DFT results

## substitutional N on the O site in amorphous Ga-Zn-O (Ga:Zn = 5:1), at an O site originally bonded to Ga at 1.79 Å, Ga at 1.88 Å, Ga at 1.91 Å
DD-PBE0 results
remark: a learned potential made the glass; not checked against measurements, and a related check on crystals missed; a single hole may be bound too weakly; one site in one model
transition level ε(+1/0) measured down from the CBM: 2.55 eV
transition level ε(0/-1) measured down from the CBM: 2.35 eV
transition level ε(+1/0) measured from the VBM: 2.08 eV
transition level ε(0/-1) measured from the VBM: 2.27 eV